DFT results

compound, space group, case, functional, remark, result
FrMnF3, Pm-3m, "neutral vacant Fr site (Va_Fr), cell size N_atoms = 30", TASK, doubtful, total spin moment m_s of the cell 0.024 μB; highest spin magnetic moment among all atomic sites 4.702 μB
baddeleyite-type TaNO, -, "Lu substitutional on Ta (Lu_Ta), 25% Lu doping", r²SCAN, doubtful, total spin moment m_s of the cell 0.400 μB; highest spin magnetic moment among all atomic sites 0.164 μB
BeTi, Pm-3m, "neutral Ti on the Be site (Ti_Be), cell size N_atoms = 64", r²SCAN, "doubtful: the moment doesn't fit the electron count, so bands are partly filled on this k-mesh", total spin moment m_s of the cell 3.327 μB; highest spin magnetic moment among all atomic sites 1.369 μB
Li6NCl3, P-3m1, "S substituting for Cl (site 1 of 2), 1 in 12", LDA, "doubtful: the moment doesn't fit the electron count, so bands are partly filled on this k-mesh", total spin moment m_s of the cell 0.557 μB; highest spin magnetic moment among all atomic sites 0.048 μB
SrFeO6I, P312, "neutral I self-interstitial (I_i), cell size N_atoms = 27", AM05+U, not the ground state, total spin moment m_s of the cell 14 μB; highest spin magnetic moment among all atomic sites 4.260 μB
minium (red lead), -, "Bi substitutional on Pb (Bi_Pb) (6-fold site), 1 out of 12", LDA, "doubtful: the moment doesn't fit the electron count, so bands are partly filled on this k-mesh", total spin moment m_s of the cell 0.606 μB; highest spin magnetic moment among all atomic sites 0.104 μB
SrRuP2O8, C2/m, "Ge substituting for P, 1 in 6", r²SCAN, -, total spin moment m_s of the cell 7 μB; highest spin magnetic moment among all atomic sites 1.424 μB
K2PdF4, P4/mmm, "neutral Pd vacancy, 28-atom cell", r²SCAN+D3(BJ), -, total spin moment m_s of the cell 0.000 μB; highest spin magnetic moment among all atomic sites 0.306 μB
M-type LuTaO4, C2/c, "Cd substituting for Lu, 1 in 4", r²SCAN+rVV10, -, total spin moment m_s of the cell 1 μB; highest spin magnetic moment among all atomic sites 0.108 μB
fergusonite lutetium niobate, C2/c, "Dy substitutional on Lu (Dy_Lu), 25% Dy doping", r²SCAN, -, total spin moment m_s of the cell 5 μB; highest spin magnetic moment among all atomic sites 4.923 μB
AgAlSiS4, I-4, "Zn substituting for Al, 1 in 5", r²SCAN, -, total spin moment m_s of the cell 0.998 μB; highest spin magnetic moment among all atomic sites 0.056 μB
InAl3P4, R3m, "neutral Al vacancy (site 1 of 3), 32-atom cell", r²SCAN, "doubtful: the moment doesn't fit the electron count, so bands are partly filled on this k-mesh", total spin moment m_s of the cell 1.455 μB; highest spin magnetic moment among all atomic sites 0.285 μB
ZnN6, P1, "Ag substitutional on Zn (Ag_Zn), 1 out of 4", PBEsol+SOC, -, total spin moment m_s of the cell 0.997 μB; highest spin magnetic moment among all atomic sites 0.292 μB; maximum absolute local orbital moment 0.051 μB
SiC2N4, Pn-3m, "Ag substitutional on Si (Ag_Si), 1 out of 4", LDA, -, total spin moment m_s of the cell 0.911 μB; highest spin magnetic moment among all atomic sites 0.141 μB
CrAlF6, R-3, "Pb substitutional on Al (Pb_Al), 1 out of 4", PBEsol+U, -, total spin moment m_s of the cell 11 μB; highest spin magnetic moment among all atomic sites 2.932 μB
thortveitite-type indium disilicate, -, "Ru substitutional on In (Ru_In), 1 out of 6", r²SCAN+rVV10, -, total spin moment m_s of the cell 1 μB; highest spin magnetic moment among all atomic sites 0.715 μB
Sc2InAlN4, P4mm, "Ca substituting for Sc (site 2 of 2), 1 in 8", DD-RSH-CAM, doubtful, total spin moment m_s of the cell 0.500 μB; highest spin magnetic moment among all atomic sites 0.165 μB
La2MoO6, I41/acd, "Ru substituting for Mo, 1 in 4", PBEsol, -, total spin moment m_s of the cell 2 μB; highest spin magnetic moment among all atomic sites 0.846 μB
hexalithium uranate (Li6UO6), R-3m, "Cl substitutional on O (Cl_O), 1 out of 24", r²SCAN, -, total spin moment m_s of the cell 1 μB; highest spin magnetic moment among all atomic sites 0.874 μB
MgBeZn2O4, I-42m, "Au substitutional on Mg (Au_Mg), 1 out of 4", r²SCAN, -, total spin moment m_s of the cell 0.919 μB; highest spin magnetic moment among all atomic sites 0.329 μB
ordered Mg0.5Cd0.5S0.5Se0.5, Cm, "Na substitutional on Mg (Na_Mg) (next to 1 S and 3 Se), 1 out of 8", BEEF-vdW, "doubtful: the moment doesn't fit the electron count, so bands are partly filled on this k-mesh", total spin moment m_s of the cell 0.789 μB; highest spin magnetic moment among all atomic sites 0.178 μB
CsCaMnCl6, C2, "neutral interstitial Cu atom (Cu_i), cell size N_atoms = 27", AM05, "doubtful: the moment doesn't fit the electron count, so bands are partly filled on this k-mesh", total spin moment m_s of the cell 14.14 μB; highest spin magnetic moment among all atomic sites 4.439 μB
Cd2Zn4S3Te3, P3m1, "Sb substituting for Cd (next to 3 S and 1 Te), 1 in 8", r²SCAN, -, total spin moment m_s of the cell 1 μB; highest spin magnetic moment among all atomic sites 0.342 μB
Cu6CrO8, Fm-3m, "neutral F interstitial, 30-atom cell", HSE06, doubtful, total spin moment m_s of the cell 4.113 μB; highest spin magnetic moment among all atomic sites 2.348 μB